Computed values

When [Ag(C$_2$H$_2$N$_3$)$_2$]⁻(aq) (linear, singlet, ligand bound by 2 ring N; ligand, in any protonation state: 1,2,4-triazole) is calculated with ωB97M-V/SMD//B3LYP-D4 with no outer waters, the Ag–N(ring) WBI is 0.31.
When germanium (space group Fd-3m) substitutionally doped with selenium to 3.4×10²⁰ atoms/cm³ (0.781 atomic percent) (periodic array of neutral dopants, at the undoped r2SCAN lattice, no spin-orbit coupling, conduction band edge taken at L) is calculated with LAK on r²SCAN geometries (remark: not checked against measurements; its carriers are neither clearly free nor bound), the energy shift of the top of the valence band on doping, with the cores of the host atoms lined up is -0.049 eV, the Bloch spectral weight of the VB edge is 98 %, the Se contribution to the valence band maximum is 0.8 %, the energy of the minority-spin valence band edge relative to the majority-spin edge is 0.000 eV, the shift of the conduction band minimum on doping, referenced to the host atomic cores is -0.035 eV and the retained spectral weight at the conduction band minimum (CBM) is 89 %.